{"formula": "vacuum-separated ZrO2 (001) slab containing 12 cation planes and constructed from the non-centrosymmetric orthorhombic structure (space group Pca2_1)", "case": "polar axis along c, clean surfaces, labeled by the as-cut polarization", "xc": "PBEsol on r²SCAN+rVV10 geometries", "remark": "not checked against measurements", "parent bulk phase energy with the monoclinic (P21/c) bulk set to zero [meV per cation]": 52.3}
{"formula": "T-phase (P42/nmc) Hf0.5Zr0.5O2 (001) film with 6 layers of metal ions and vacuum on both sides", "case": "indexed using lattice parameters 3.6, 3.6 and 5.2 Å, Hf planes alternating with Zr planes, 2 O-to-NH exchange(s) per 26 Å² on each of the two surfaces", "xc": "one-shot HSE06 on r²SCAN+rVV10 orbitals and geometries", "remark": "not checked against measurements", "parent bulk phase energy with the monoclinic (P21/c) bulk set to zero [meV per cation]": 125.5}
{"formula": "vacuum-separated HfO2 (111) slab containing 5 cation planes and constructed from the non-centrosymmetric orthorhombic structure (space group Pca2_1)", "case": "polar c axis, 4 NH substituting for O per face in a 45 Å² surface cell", "xc": "r²SCAN+rVV10", "remark": "not checked against measurements", "parent bulk phase energy with the monoclinic (P21/c) bulk set to zero [meV per cation]": 44.8}